Ag$_7$Al intermetallic in I4/mmm, #139, (100)-oriented surface, 4.0 Å film | r²SCAN | density of states within about 0.2 eV of the Fermi energy: 0.319 states/eV per atom
lead zinc telluride (PbZnTe$_2$) in P3m1, #156, 2D sheet, 1 layer | HISS+SOC | calculated smallest direct gap: 1.813 eV | direction-averaged hole mass m$_h$ (harmonic mean): 0.768 m₀
InB$_4$N$_4$P in R3m, #160, neutral $\mathrm{N_{P}}$, 40-atom cell, from the pure elements | r2SCAN+rVV10 (remark: doubtful: it includes the strain energy of another functional's geometry) | defect formation enthalpy ΔH$_f$: -1.62 eV
cesium lanthanum cadmium telluride (CsLaCdTe$_3$) in Cmcm, #63, neutral $\mathrm{V_{Cd}}$, 36-atom cell, from the pure elements | optB88-vdW (remark: doubtful: it includes the strain energy of another functional's geometry) | defect formation enthalpy ΔH$_f$: 2.36 eV
Zn$_4$SeTe$_2$S in Cm, #8 | r²SCAN | speed of sound (shear waves, polycrystal): 2.297 km/s | Debye temperature from elastic constants: 262.8 K
IrCoNiAl3 in Amm2 | v2-sregTM | density of states within about 0.2 eV of the Fermi energy: 0.302 states/eV per atom | spin polarisation of the electronic states near the Fermi level: 35.31 % | largest local spin magnetic moment μ$_{spin}$: 0.891 μB
AlVO4 in F-43m, Ge substituting for V, 1 in 4 | HSE06 | M$_{tot}$ per cell: 1 μB | largest local spin magnetic moment μ$_{spin}$: 0.188 μB
Mn2AgAl3 in P4/mmm | PBEsol+DMFT | long-time d-shell moment in the paramagnet (maximum over sites): 2.455 μB | largest unscreened (instantaneous) d-shell local moment: 2.894 μB
Ti$_5$Ge$_2$Sb in I4/mcm, #140, neutral $\mathrm{V_{Sb}}$, 32-atom cell | HSE06 | density of states within about 0.4 eV of the Fermi energy: 0.761 states/eV per atom
MnPd$_4$CuNi$_3$ intermetallic in Fmm2, #42 | PBEsol | calculated VBM–CBM gap: 0.00 eV
Ag$_4$Sc$_4$Cd$_3$InAl$_4$ in Immm, #71 | r²SCAN | density of states within about 0.4 eV of the Fermi energy: 0.618 states/eV per atom | energy of mixing ΔE$_{mix}$ (reference states: AgScInAl and AgScCdAl, both in space group Pmmm): 2.848 meV atom⁻¹
MgTiF$_6$ (magnesium hexafluorotitanate) in Fm-3m, #225, $\mathrm{Zn_{Mg}}$, 1 in 4 | v2-sregTM | calculated widest DOS gap near the Fermi level E$_F$: 4.292 eV | calculated energy of the lowest unoccupied state relative to the highest occupied state: 4.292 eV
MgTa$_2$Se$_2$S$_2$ in Pnnm, #58 | MS2 | calculated VBM–CBM gap: 0.45 eV
hafnium nickel silicide (Hf$_2$NiSi$_2$) in P4/mbm, #127, neutral $\mathrm{V_{Ni}}$, 30-atom cell, from the pure elements | r2SCAN+rVV10 (remark: doubtful: it includes the strain energy of another functional's geometry) | defect formation enthalpy ΔH$_f$: 2.92 eV
ordered Ga$_{0.8}$Al$_{0.2}$As in Cm, #8, neutral $\mathrm{As_{Ga}}$ (site 4 of 4), 30-atom cell, from the pure elements | optB86b-vdW (remark: doubtful: it includes the strain energy of another functional's geometry) | defect formation enthalpy ΔH$_f$: 2.11 eV
Pd$_2$AuSn intermetallic in P4/mmm, #123, neutral $\mathrm{V_{Pd}}$ (next to 4 Au, 4 Pd and 4 Sn), 32-atom cell | optPBE-vdW | density of states within about 0.4 eV of the Fermi energy: 0.502 states/eV per atom
CaPtGa in P-6m2, neutral Pt-on-Ga antisite, 36-atom cell, from the pure elements | r2SCAN+SOC | defect formation enthalpy ΔH$_f$: 0.16 eV
strontium molybdenum fluoride (SrMoF$_6$) in Fm-3m, #225, (001)-oriented surface, 13.0 Å film | HSE06 | E$_{vac}$ − E$_{VBM}$: 6.39 eV
Nb$_2$CN in P3m1, #156, $\mathrm{W_{Nb}}$ (site 3 of 4), 6.25% W | r2SCAN+SOC | density of states within about 0.4 eV of the Fermi energy: 0.376 states/eV per atom
platinum silicide (Pt$_4$Si) in P4/nmm, #129, (100)-oriented surface, 7.9 Å film | BLYP | work function φ: 4.87 eV
In$_2$CdGa$_5$Se$_6$S$_2$ in Cm, #8, middle pair | r2SCAN+D3(BJ) | calculated widest DOS gap near the Fermi level E$_F$: 0.767 eV | calculated energy of the lowest unoccupied state relative to the highest occupied state: 0.000 eV
Zr$_3$TiPt$_4$Pd$_8$ intermetallic in I4/mmm, #139 | HISS | cell volume per atom: 15.6 Å³ per atom
CaCu$_2$Zn$_3$ intermetallic in P6/mmm, #191, neutral $\mathrm{V_{Cu}}$, 36-atom cell, from the pure elements | r2SCAN-L (remark: doubtful: it includes the strain energy of another functional's geometry) | defect formation enthalpy ΔH$_f$: 0.63 eV
platinum telluride (Pt$_2$Te) in P6$_3$/mmc, #194, (0001)-oriented surface, 8.7 Å film | r2SCAN+SOC | density of states within about 0.2 eV of the Fermi energy: 0.493 states/eV per atom
ordered PtGe$_{0.5}$Si$_{0.5}$ in P2$_1$/m, #11, neutral $\mathrm{V_{Si}}$, 32-atom cell | r²SCAN | density of states within about 0.4 eV of the Fermi energy: 0.244 states/eV per atom
cubic magnesium silicide, $\mathrm{W_{Mg}}$, 1 in 32 | r2SCAN+rVV10 (remark: doubtful: it includes the strain energy of another functional's geometry) | substitution energy: 3.26 eV
yttrium palladium phosphide (YPd$_4$P$_2$) in P4$_2$/mnm, #136, neutral $\mathrm{V_{Pd}}$, 28-atom cell, from the pure elements | r2SCAN+rVV10 (remark: doubtful: it includes the strain energy of another functional's geometry) | defect formation enthalpy ΔH$_f$: 1.19 eV
InSbSTe2 in Pm | LDA | calculated VBM–CBM gap: 0.17 eV
ordered Ga$_{0.2}$Al$_{0.8}$N(001) surface in Immm, #71, 21.7 Å film | r²SCAN | specific surface energy: 3.40 J m-2
LaAsP in P2$_1$/c, #14 | N12 | enthalpy of formation: -1.05 eV/atom
VCu$_2$ intermetallic in P6/mmm, #191, (11-20)-oriented surface, 8.3 Å film | OFR2 | work function φ: 4.94 eV
PbSe2 in I4/mcm, Mg substituting for Pb, 1 in 8 | SCAN+rVV10 (remark: doubtful: it includes the strain energy of another functional's geometry) | substitution energy: -1.05 eV